Simulation summary

r2SCAN predicts that La₂Pt₄CuP₃ in P4̄m2, tetragonal has a CIELAB lightness L* of 73, a CIELAB a* of 1, a b* value of 3 and a metric chroma C*_ab of 3. r2SCAN gives TiIrAu in C2/m a CIELAB lightness L* of 79, a CIELAB a* of 0.00, a b* value of 4 and a metric chroma C*_ab of 4. r2SCAN gives Y2CoGaC in P4/mmm a CIELAB lightness L* of 77, a CIELAB a* of -1, a b* value of 1 and a metric chroma C*_ab of 2. r2SCAN gives TiNiRhPt in Pmmm, orthorhombic a CIELAB lightness L* of 85, a CIELAB a* of 1, a b* value of -2 and a metric chroma C*_ab of 3.